First-principles data

compound & symmetry & functional & remark & average volume per atom [Å³/atom] \\
\hline
Pd$_2$Cd$_3$In$_3$ & Amm2, orthorhombic & GGA-PBEsol & doubtful: it relaxed to a cell whose proportions differ from the given one's by over 8% & 19.8 \\